crystal & case & theory & shortest Se–Ta bond length, q = 0 [Å] & displacement of Se from the lattice site in charge state 0 [Å] \\
\hline
B-Ta₂O₅ & Se_O defect, 8f Wyckoff site, 2 Ta neighbours, mean distance 1.92 Å & HSE06 & 2.35 & 0.78 \\